Computed values

| compound | symmetry | theory | result | observed |
|---|---|---|---|---|
| BeSO4 | I-4 | r2SCAN+rVV10 | mass density 2.58 g/cm³; decomposition energy (negative if stable) -174 meV/atom; cohesive energy 5.08 eV atom⁻¹ | density = 2.43 g/cm³ (printed as specific gravity) |
| CuHg<sub>2</sub>AlTe<sub>4</sub> | Pmn2<sub>1</sub> | r2SCAN+rVV10 | mass density 6.79 g/cm³; decomposition energy (negative if stable) 7 meV/atom; cohesive energy 2.68 eV atom⁻¹ | - |
| BeO | P63mc | DFT-r2SCAN | mass density 3.02 g/cm³; decomposition energy (negative if stable) -2956 meV/atom; cohesive energy 6.27 eV atom⁻¹ | BeO (hexagonal, P63mc): cohesive energy = 6.07 eV per atom (atomization enthalpy at 298 K, thermochemical cycle); BeO (α, P63mc): density = 3.01 g/cm³ |
| ordered CsHg<sub>0.75</sub>Zn<sub>0.25</sub>In<sub>0.5</sub>Al<sub>0.5</sub>Te<sub>3</sub> | C2 | DFT-r2SCAN | mass density 5.25 g/cm³; decomposition energy (negative if stable) 2 meV/atom; cohesive energy 2.62 eV atom⁻¹ | - |
| Ca<sub>4</sub>(O<sub>2</sub>)F<sub>6</sub> | C2/m | r2SCAN+rVV10 | mass density 3.24 g/cm³; decomposition energy (negative if stable) 6 meV/atom; cohesive energy 5.42 eV atom⁻¹ | - |
| SrBe11As2P6 | I-4m2 | r2SCAN+rVV10 | mass density 3.02 g/cm³; decomposition energy (negative if stable) 15 meV/atom; cohesive energy 4.03 eV atom⁻¹ | - |
| GeSb2O5 | Cmc21 | r2SCAN+rVV10 | mass density 5.90 g/cm³; cohesive energy 4.55 eV atom⁻¹ | - |
| delafossite CuInO2 | R-3m | r2SCAN+U | mass density 6.37 g/cm³; decomposition energy (negative if stable) 10 meV/atom | - |
| Fe<sub>2</sub>CoRh | P4/mmm | DFT-r2SCAN | mass density 9.14 g/cm³; decomposition energy (negative if stable) 13 meV/atom; cohesive energy 5.09 eV atom⁻¹; electronic density of states at the Fermi level N(E<sub>F</sub>) 0.58 per eV per atom | - |
| K<sub>3</sub>LiGeO<sub>4</sub> | P2<sub>1</sub>/c | DFT-r2SCAN | mass density 3.02 g/cm³; decomposition energy (negative if stable) -9 meV/atom; cohesive energy 4.07 eV atom⁻¹ | - |
| In8SbP7 | P3m1 | r2SCAN+rVV10 | mass density 4.92 g/cm³; decomposition energy (negative if stable) 26 meV/atom; cohesive energy 3.36 eV atom⁻¹ | - |
| Mo4Al3Ge5 | P1 | revTPSS | mass density 7.75 g/cm³; electronic density of states at the Fermi level N(E<sub>F</sub>) 0.59 per eV per atom | - |
| Bi<sub>2</sub>ZrO<sub>4</sub>Cl<sub>2</sub> | I4/mmm | DFT-r2SCAN | mass density 7.19 g/cm³; decomposition energy (negative if stable) 57 meV/atom; cohesive energy 4.82 eV atom⁻¹ | - |
| SrSe<sub>3</sub> | Pca2<sub>1</sub> | r2SCAN+rVV10 | mass density 4.75 g/cm³; decomposition energy (negative if stable) 47 meV/atom; cohesive energy 3.66 eV atom⁻¹ | - |
| Cu3Cd6In3Sn2S14 | P1 | r2SCAN+rVV10 | mass density 4.72 g/cm³; decomposition energy (negative if stable) 31 meV/atom; cohesive energy 3.45 eV atom⁻¹ | - |
| ZnBeTe<sub>2</sub> | P-4m2 | DFT-r2SCAN | mass density 5.36 g/cm³; decomposition energy (negative if stable) 19 meV/atom; cohesive energy 2.95 eV atom⁻¹ | - |
| VO<sub>2</sub> | I4/m | r2SCAN+U | mass density 3.82 g/cm³; decomposition energy (negative if stable) 88 meV/atom; electronic density of states at the Fermi level N(E<sub>F</sub>) 0.09 per eV per atom | VO2 (P21/c): density = 4.65 g/cm³ |
| TlYTe<sub>4</sub> | I4/mcm | r2SCAN+rVV10 | mass density 6.72 g/cm³; decomposition energy (negative if stable) 13 meV/atom; cohesive energy 3.60 eV atom⁻¹ | - |
| Li4Al8Nb3VN16 | P21 | DFT-r2SCAN | mass density 3.71 g/cm³; decomposition energy (negative if stable) 44 meV/atom; cohesive energy 5.57 eV atom⁻¹ | - |
| SrWON<sub>2</sub> | Pna2<sub>1</sub> | rev-vdW-DF2 | mass density 8.07 g/cm³ | - |
| LiAl<sub>4</sub> | Cmmm | DFT-r2SCAN | mass density 2.38 g/cm³; decomposition energy (negative if stable) 23 meV/atom; cohesive energy 3.24 eV atom⁻¹; electronic density of states at the Fermi level N(E<sub>F</sub>) 0.36 per eV per atom | - |
| Cs<sub>8</sub>AlO<sub>4</sub> | Ibam | DFT-r2SCAN | mass density 2.93 g/cm³; decomposition energy (negative if stable) -8 meV/atom; cohesive energy 3.01 eV atom⁻¹; electronic density of states at the Fermi level N(E<sub>F</sub>) 0.30 per eV per atom | - |
| LaSn6Ru3IrTe6 | R-3 | DFT-r2SCAN | mass density 8.38 g/cm³; decomposition energy (negative if stable) 40 meV/atom; cohesive energy 4.22 eV atom⁻¹ | - |
| CsNbO<sub>2</sub>F<sub>2</sub> | Amm2 | DFT-r2SCAN | mass density 4.73 g/cm³; decomposition energy (negative if stable) 1 meV/atom; cohesive energy 5.54 eV atom⁻¹ | - |
| ZrTaSiBO<sub>8</sub> | I-4m2 | DFT-r2SCAN | mass density 6.15 g/cm³; decomposition energy (negative if stable) 89 meV/atom; cohesive energy 7.02 eV atom⁻¹ | - |
| IrV(BO<sub>3</sub>)<sub>2</sub> | R-3 | r2SCAN+U | mass density 6.58 g/cm³; decomposition energy (negative if stable) 51 meV/atom | - |
| AuMg2PtSbSn | R3m, rhombohedral | DFT-PBEsol | mass density 8.84 g/cm³; decomposition energy (negative if stable) 2 meV/atom; electronic density of states at the Fermi level N(E<sub>F</sub>) 0.40 per eV per atom | - |
| Nd<sub>4</sub>O<sub>5</sub>Se | P-3m1 | r2SCAN+rVV10 | mass density 7.09 g/cm³; decomposition energy (negative if stable) 9 meV/atom | - |
| Hg3MoO6 | Ia-3 | r2SCAN+U | mass density 8.43 g/cm³; decomposition energy (negative if stable) 140 meV/atom | - |
| Lu3SiSe2 | P-3m1 | DFT-r2SCAN | mass density 8.56 g/cm³; decomposition energy (negative if stable) 62 meV/atom; cohesive energy 5.31 eV atom⁻¹; electronic density of states at the Fermi level N(E<sub>F</sub>) 0.26 per eV per atom | - |
| Sc3H2S2 | R-3m | DFT-r2SCAN | mass density 3.41 g/cm³; decomposition energy (negative if stable) 1 meV/atom; cohesive energy 4.76 eV atom⁻¹; electronic density of states at the Fermi level N(E<sub>F</sub>) 0.35 per eV per atom | - |
| Co2FeSi | Fm-3m | DFT-r2SCAN | mass density 7.63 g/cm³; decomposition energy (negative if stable) -43 meV/atom; cohesive energy 5.11 eV atom⁻¹; electronic density of states at the Fermi level N(E<sub>F</sub>) 0.17 per eV per atom | - |